First-principles data

According to PBE, Ag3CdNiSe4 in P-43m, No. 215 has a density of states within about 0.2 eV of the Fermi energy of 0.706 states/eV per atom, a spin polarization around the Fermi energy of 6.32 % and a maximum site-projected spin moment of 0.670 Bohr magnetons.
At the r²SCAN level, SnGe3Se4 in C2/m (-1% biaxial strain in the (001) plane) shows a cell volume per atom of 23 A^3/atom.
According to PBEsol, BaO6PbSn2 in P4/mmm, No. 123 has a formation energy from the elements of -1.9 eV atom⁻¹.
At the GFN1-xTB (tight binding) level, ordered Sn0.125Si0.875C in P3m1, No. 156 (-1.5% strain applied along the [11-20] axis) shows a strain energy of 2.893 meV/atom and a σ (uniaxial, tension positive) of -5.386 GPa.
At the PBEsol level, ordered Mg0.5Zn0.5Au3 in P4/mmm, No. 123 shows a formation energy from the elements of -0.3 eV atom⁻¹.
At the HSEsol level, Ba2O9Sn3Sr in P2/m, No. 10 (in the unit cell of Ba2SrTi3O9) shows a calculated band gap of 4.2 eV.
At the PBEsol level, NiSi2 in Fm-3m (remark: without LO-TO splitting) shows a highest phonon wavenumber at q = 0 (without LO–TO splitting) of 330 cm^-1.
At the PBEsol level, BaCa2Sb2 in Cmc21, No. 36 shows a unit-cell parameter a of 5.037 Å, a b-axis length of 19.31 Å, a unit-cell edge length c of 7.214 Å, a D_calc of 4.365 g/cm³ and a nearest-neighbor distance averaged over all atoms of 3.186 Å.
At the SevenNet-0 (machine-learned potential) level, Ga2GeO7Si in Cm, No. 8 shows a bulk elastic modulus of 127 GPa.
At the r²SCAN level, zincblende MgS shows an effective mass of electrons of 0.28 m_0.
At the LDA level, NiPd in R-3m, No. 166 shows a cell volume per atom of 12 A^3/atom.
At the HSE06 level, ordered Zn0.4Cd0.6S0.8Te0.2 in I-4m2, No. 119 shows a calculated band gap of 1.4 eV.
At the PBEsol level, Mn3Pt in P-4m2, No. 115 shows a density of states within about 0.4 eV of the Fermi energy of 1.075 states/eV per atom and a maximum site-projected spin moment of 2.593 Bohr magnetons. In the lab, Mn3Pt (phase not stated) shows an ordered moment of 3 μB (for Mn, 77 K, atomically ordered).
At the PBE level, Co3GaTa2 in P63/mmc, No. 194 shows a maximum site-projected spin moment of 0.000 Bohr magnetons.
According to LAK, Cu3Pd3Sn2 in R-3m, No. 166 (under 8 GPa pressure) has a density of states within about 0.2 eV of the Fermi energy of 0.263 states/eV per atom.
At the GFN1-xTB (tight binding) level, 21R-SiC in R3m (+1% biaxial strain in the (11-20) plane) shows an effective mass of electrons of 0.59 m_0. Experimentally, unstrained SiC (α, P63mc) has an electron mass of 0.6 m_e (averaged effective mass).